Simulation summary

Th3P4-type Hf3N4 by OFR2 → orientation-averaged shear modulus G 141 GPa, orientation-averaged Young's modulus 355 GPa, isotropic Poisson's ratio 0.264, c11 455 GPa, c12 149 GPa, c13 149 GPa
tetragonal BaTiO3 (P4mm, no. 99), structure from r2SCAN relaxation by an optimally tuned hybrid with spin-orbit coupling → calculated minimum vertical gap between the valence and conduction bands 3.93 eV; vs experiment: smallest direct gap = 3.05 eV (tetragonal, single crystal, 298 K, from k^2 extrapolation, optical absorption edge)
chalcopyrite AgAlS2 (I-42d, no. 122) by HSEsol → ΔHf -0.9 eV per atom
NaCl-type LiH by revPBE+D3 → ion-clamped dielectric constant 4.55; vs experiment: electronic permittivity = 3.6 (NaCl type, infrared reflectivity oscillator fit)